DFT results

Within vdW-DF-cx, Ta4FeP (P4/mcc) (-2.4% biaxial strain in the (001) plane) is found to have a density of states within about 0.4 eV of the Fermi level of 0.830 states/eV per atom.
Within HSE06 hybrid DFT, AuNCO (Pm) (on the lattice of AgNCO) is found to have a calculated smallest direct gap of 1.322 eV and a median energy of the optical transitions of 4.124 eV.
Within r2SCAN meta-GGA, La6IrO12 (R-3) (+2% biaxial strain in the (0001) plane) is found to have a magnetic moment of 0.16 μB per atom.
Within r2SCAN+D3(BJ), AsTe2 (R-3m) (on the lattice of AsSe2) is found to have a density of states within about 0.2 eV of the Fermi level of 0.524 states/eV per atom.
Within r2SCAN meta-GGA, Cd2Hg4S3Se3 (P3m1) (+3.6% biaxial strain in the (0001) plane, other dimensions held) is found to have an energy relative to the unstrained cell of 24.58 meV/atom and a mean in-plane stress, positive in tension of 3.760 GPa.
Co3Pd5 (P4/mmm) (-3% biaxial strain in the (001) plane) was studied in DFT-LDA, where its density of states within about 0.2 eV of the Fermi level equals 0.943 states/eV per atom, its spin polarisation near the Fermi level equals -62.03 %, its largest spin moment on one atom equals 1.891 μB, its magnetocrystalline anisotropy (positive for an easy axis) equals -0.010 meV/atom, its magnetocrystalline anisotropy per volume (positive for an easy axis) equals -0.134 MJ/m³ and its orbital moment of the most magnetic element equals 0.088 μB.
Within r2SCAN+rVV10, Hf3W2Se9Te (P3m1) is found to have a density of 8.121 g/cm³, a mean distance to the nearest neighbour of 2.628 Å, a lattice constant a of 3.628 Å, a lattice constant c of 31.24 Å and a mean distance from the W site to its 6 nearest neighbours of 2.624 Å.
Within HSE06+BSE, lead carbonate (R32) is found to have a binding energy of the lowest direct exciton of 0.685 eV, an energy of the lowest bright exciton of 4.200 eV and a refractive index at 589 nm with excitons of 2.156. In the lab, PbCO3 (cerussite, Pnma) shows a refractive index of 1.986 (single crystal, at 589 nm, mean of the principal indices).
Ag2ZnAlTe4 (Fmm2) was studied in r2SCAN meta-GGA, where its volume equals 30.2 Å³ per atom.
SrHSeBr (Cmc21) (on the lattice of BaHSeBr) was studied in N12, where its calculated band gap equals 3.14 eV.
Within DFT (PBEsol), ordered Ga0.25Al0.75Sb0.25As0.75 (P3m1) (+2.4% biaxial strain in the (0001) plane, other dimensions held) is found to have a calculated band gap of 0.00 eV.
Mn2RuC6N6 (P-31m) was studied in DFT (PBEsol) (remark: doubtful), where its electron effective mass equals 1.83 electron masses.
Ba4AgAu2Bi (R3m) (R3m order with 25% unlike pairs) was studied in GAM (remark: doubtful: it includes the strain energy of another functional's geometry), where its energy relative to the R-3m order equals -4.108 meV/atom.
Within HSE06 hybrid DFT, GdCoPb5 (P4/mmm) (on the lattice of GdCoIn5) is found to have a density of states within about 0.2 eV of the Fermi level of 0.312 states/eV per atom, a spin polarisation near the Fermi level of -7.30 % and a largest spin moment on one atom of 7.107 μB.
Within r2SCAN-L, CoWAs2 (P63/mmc) is found to have a volume of 15.1 Å³ per atom.
YAlO2S (P4mm) was studied in TASK, where its electron effective mass equals 0.56 electron masses.
Within MS-B86bl, chalcopyrite copper aluminum diselenide is found to have an electron effective mass of 0.14 electron masses.
Within HSE06 hybrid DFT, LaGaN2 (P3121) (-1.2% uniaxial strain along [0001]) is found to have a volume of 15.0 Å³ per atom.
CsHg (Pm-3m) was studied in DFT-LDA (remark: doubtful: it includes the strain energy of another functional's geometry), where its energy relative to the P-1 structure equals 70.66 meV/atom.
Within CHGNet 0.3.0 (machine-learned potential), Zr3Co2Ga3 (P-62m) (+2.25% shear strain between [1-100] and [0001]) is found to have an energy relative to the unstrained cell of 0.353 meV/atom and a shear stress of 0.338 GPa.
Cs5AgAs2 (R-3m) was studied in LMBJ, where its hole mass (harmonic mean over directions) equals 0.937 m_e.
Ba7Y3O2 (Cmmm) was studied in SCAN+rVV10 (remark: doubtful: it includes the strain energy of another functional's geometry), where its formation energy equals -0.69 eV per atom.
Within HLE17, V2Sn3Se10 (P-3m1) (at 8 GPa) is found to have a magnetic moment of 0.16 μB per atom.
LiHfNO (Pmmn) was studied in TASK (remark: doubtful), where its hole mass (harmonic mean over directions) equals 0.417 m_e.
Within PET-MAD-S 1.6 (machine-learned potential), BaPb3 (R-3m) (+2.25% uniaxial strain along [0001], other dimensions held) is found to have an energy relative to the unstrained cell of 2.775 meV/atom and a uniaxial stress, positive in tension of 1.129 GPa.
Cs3RbNa2BiAs (P3m1) was studied in DFT (PBEsol), where its formation energy equals -0.35 eV per atom.
Within r2SCAN+SOC, YIrGe2 (Cmcm) (at 6 GPa) is found to have a density of states within about 0.2 eV of the Fermi level of 0.383 states/eV per atom.
Pb3MoO6 (C2/m) (-3% biaxial strain in the (001) plane) was studied in HSE06 hybrid DFT, where its calculated smallest direct gap equals 2.068 eV, its median energy of the optical transitions equals 6.025 eV, its energy relative to the unstrained cell equals 13.41 meV/atom and its mean in-plane stress, positive in tension equals -4.586 GPa.
Within SCAN+rVV10, YGeTaO6 (P-31m) is found to have a hole mass (harmonic mean over directions) of 3.814 m_e and an energy relative to the P-31c order of 17.04 meV/atom.
FrCs2Ag3Sb2 (R-3m) was studied in BEEF-vdW, where its shear modulus (Hill average) equals 5.93 GPa, its Young's modulus (Hill average) equals 15.51 GPa, its elastic constant C11 equals 21.39 GPa, its elastic constant C12 equals 6.97 GPa and its elastic constant C13 equals 9.84 GPa.
Within DFT (PBEsol), Ti2CrN3 (I4/mmm) is found to have an elastic constant C13 of 129.2 GPa, an elastic constant C33 of 599.4 GPa, an elastic constant C44 of 133.8 GPa, a largest spin moment on one atom of 2.059 μB, a magnetocrystalline anisotropy (positive for an easy axis) of 0.028 meV/atom and a magnetocrystalline anisotropy per volume (positive for an easy axis) of 0.500 MJ/m³.
Within HSE06 hybrid DFT, fergusonite lutetium tantalate (C2/c) (+1% biaxial strain in the (100) plane) is found to have a calculated smallest direct gap of 5.877 eV, a hole mass (harmonic mean over directions) of 1.686 m_e, an energy relative to the unstrained cell of 2.331 meV/atom and a mean in-plane stress, positive in tension of 3.238 GPa.